{"formula": "K2ZnSnTe4", "sg": "I-42m", "xc": "r²SCAN+rVV10", "crystal density [g/cm3]": 4.93, "formation energy ΔEcp relative to the most competing phases [meV/atom]": -8, "energy of cohesion [eV per atom]": 2.90}
{"formula": "Cu2SiTe3", "sg": "Cc", "xc": "AMSET without the carriers' screening of phonons (r²SCAN's bands fitted to HSE06's, with spin-orbit coupling)", "AMSET-predicted Seebeck coefficient α at nh = 10¹⁹ cm⁻³ and T = 600 K [uV/K]": 311, "hole POP scattering rate at 600 K (undoped crystal) [per ps]": 14.7, "relative contribution of polar optical phonons to hole scattering in the pure crystal at 600 K [%]": 82}
{"formula": "orthorhombic MgGeN2", "xc": "phonons at Γ and the response to a field (r²SCAN)", "low-frequency dielectric constant used as input to AMSET": 8.7, "effective polar optical phonon energy [meV]": 93}
{"formula": "Ba3Co(CN)3", "sg": "P6_3/m", "xc": "r2SCAN meta-GGA", "bulk modulus B0 [GPa]": 56}